{"formula": "Ta3CN", "sg": "P3m1", "xc": "DFT (r2SCAN)", "magnetic moment [μB per atom]": 0.00}
{"formula": "AuCsO2", "sg": "Im-3m", "xc": "DFT (r2SCAN)", "formation energy [eV per atom]": -0.64}
{"formula": "MnNiO2", "sg": "R-3m", "xc": "DFT (r2SCAN)", "density [g/cm³]": 6.18, "energy above competing phases [meV/atom]": 74, "cohesive energy [eV/atom]": 4.93}
{"formula": "CrNiF6", "sg": "Pn-3", "xc": "r2SCAN+U", "remark": "the magnetic order is undecided", "magnetic moment [μB per atom]": 0.00}
{"formula": "MnSe", "sg": "P63/mmc", "xc": "DFT-PBE", "largest atomic moment [μB]": 4.04, "magnetisation [T]": 0.00, "size of the spin polarisation at Fermi level [%]": 15, "lead of parallel spins over the best other order [meV per magnetic atom]": -237}
{"formula": "OsNiLi2O6", "sg": "R3", "xc": "r2SCAN+rVV10", "magnetic moment [μB per atom]": 0.00}
{"formula": "Li2SrMgP2O8", "sg": "P-3", "xc": "G0W0 from r2SCAN", "computed excess of the least direct gap over the band gap by G0W0, before the exciton [eV]": 0.03}
{"formula": "LuAu3Te3", "sg": "R-3c", "xc": "hybrid DFT (HSE06)", "computed least direct gap [eV]": 0.37}
{"formula": "AgCs4Cl5", "sg": "C2", "xc": "r2SCAN+rVV10", "magnetic moment [μB per atom]": 0.00}
{"formula": "PbHgMoO5", "sg": "P-1", "xc": "DFT (r2SCAN)", "magnetic moment [μB per atom]": 0.00}
{"formula": "MoV2O8", "sg": "Cmm2", "xc": "DFT (r2SCAN)", "electronic permittivity by r2SCAN": 5.85}
{"formula": "La2O3Te", "sg": "Immm", "xc": "hybrid DFT (HSE06)", "computed band gap [eV]": 0.60}
{"formula": "LiFe2F6", "sg": "Cmmm", "case": "element: Li", "xc": "r2SCAN+U", "energy above rivals once emptied of Li [meV per atom]": 181}
{"formula": "Ni3Ge", "sg": "I4/mmm", "experiment": "Ni3Ge (Pm-3m): formation enthalpy -117 kJ/mol", "xc": "DFT-PBE", "formation energy [eV per atom]": -0.24}
{"formula": "RbGeCl3", "sg": "P21/m", "xc": "DFT-PBE", "formation energy [eV per atom]": -1.37}
{"formula": "NiRb3F5", "sg": "P4/mmm", "xc": "r2SCAN+U", "volume [Å³ per atom]": 17.8}